First-principles data

compound & system & theory & remark & result \\
\hline
the gas-phase reaction V(iBu)4 → VH(iBu)3 + Me2C=CH2 & - & ωB97M-V//PBE0-D3(BJ) & not checked against measurements & heat of reaction at 298 K (ΔH, negative if exothermic) 104.3 kJ/mol; ΔG_rxn at 298 K and 1 bar 53 kJ/mol; ΔG_rxn at 500 K and 1 bar 16 kJ/mol; ΔG_rxn at 700 K and 1 bar -22 kJ/mol \\
gas-phase reaction SiBr(CH3)3 → C2H6 + SiBrCH3 & - & RPBE//PBE0-D3(BJ) & not checked against measurements & ΔH_rxn at 298 K 204.0 kJ/mol \\
the gas-phase reaction TiCl3(OEt) → TiHCl3 + MeCHO & - & ωB97M(2)//PBE0-D3(BJ) & not checked against measurements & heat of reaction at 298 K (ΔH, negative if exothermic) 261.2 kJ/mol \\
gas-phase reaction CoCp(CO)2 + H2 → CoH(CO)2 + CpH & - & PBE0-D3(BJ) & not checked against measurements; a ground state's spin is unsure & heat of reaction at 298 K (ΔH, negative if exothermic) 204.7 kJ/mol; entropy change of the reaction at 298 K and 1 bar 90 J/(mol K) \\
gas-phase ligand-exchange reaction Sn(CH3)4 + AlH3 → SnH(CH3)3 + AlH2(CH3) & - & PW6B95-D3(BJ)//ωB97X-D3(BJ) & not checked against measurements & heat of reaction ΔH at 298 K -20.7 kJ/mol \\
gas-phase H2 activation by Rh(CH2CHCH2)(CO)2 through oxidative addition to yield RhH2(CH2CHCH2)(CO)2 & - & ωB97M-V//ωB97X-D3(BJ) & this method missed its lab check on transition metals' reaction enthalpies; a species has a lower, rearranged form & heat of reaction ΔH at 298 K 27.3 kJ/mol; ΔG of reaction at 100 °C and 1 bar 71.2 kJ/mol; ΔG of reaction at 200 °C and 1 bar 83.2 kJ/mol; ΔG of reaction at 300 °C and 1 bar 95.3 kJ/mol; ΔG of reaction at 400 °C and 1 bar 107.5 kJ/mol \\
gas-phase reaction NiCp2 + NH3 → NiCp(NH2) + CpH & - & r2SCAN-D4//PBE0-D3(BJ) & not checked against measurements & heat of reaction at 298 K (ΔH, negative if exothermic) 127.0 kJ/mol \\
gas-phase reaction Al(CH3CH(CH2)CH3)2(hfac) → AlH(CH3CH(CH2)CH3)(hfac) + CH3C(CH2)CH3 & hfac: hexafluoroacetylacetonate & ωB97M(2)//PBE0-D3(BJ) & not checked against measurements & ΔH_rxn at 298 K 108.6 kJ/mol \\
the gas-phase reaction B(OtBu)3 + H2S → B(OtBu)2(SH) + tBuOH & - & CCSD(T)//PBE0-D3(BJ) & not checked against measurements & heat of reaction at 298 K (ΔH, negative if exothermic) 69.7 kJ/mol \\
the gas-phase reaction GaH2(OMe) → GaH3 + HCHO & - & CCSD(T)//PBE0-D3(BJ) & not checked against measurements & heat of reaction at 298 K (ΔH, negative if exothermic) 150.5 kJ/mol \\
the gas-phase ligand exchange InF3 + AlH(CH3)2 → InHF2 + Al(CH3)2F & - & CCSD(T)//ωB97X-D3(BJ) & not checked against measurements & heat of reaction ΔH at 298 K -179.9 kJ/mol \\
gas-phase reaction AlH2Br → AlBr + H2 & - & CCSD(T)//PBE0-D3(BJ) & not checked against measurements & ΔH_rxn at 298 K 65.4 kJ/mol \\